DFT results

DFT-r2SCAN predicts that Rh4Zn2TlSn (P4/mmm) has a total magnetic moment per atom of 0.00 Bohr magnetons per atom.
DFT-r2SCAN predicts that Cs$_3$AuSn$_4$ intermetallic (Pmmn) has a total magnetic moment per atom of 0.00 Bohr magnetons per atom.
DFT-r2SCAN gives ZnICl (Cmc21) a total magnetic moment per atom of 0.00 Bohr magnetons per atom.
DFT-r2SCAN predicts that the cesium lutetium telluride CsLuTe$_2$ (R$\bar{3}$m) has a total magnetic moment per atom of 0.00 Bohr magnetons per atom.
DFT-r2SCAN predicts that HfZr$_3$ intermetallic (P6$_3$/mmc) has a total magnetic moment per atom of 0.00 Bohr magnetons per atom.
DFT-r2SCAN predicts that Pt3B (Cm) has a total magnetic moment per atom of 0.00 Bohr magnetons per atom.
r2SCAN+rVV10 predicts that Ta$_2$BSe$_2$ (R$\bar{3}$m) has a total magnetic moment per atom of 0.00 Bohr magnetons per atom.
DFT-r2SCAN gives Pr$_6$O$_7$Se$_2$ (P31m) (remark: 4f moments left out) a total magnetic moment per atom of 0.00 Bohr magnetons per atom.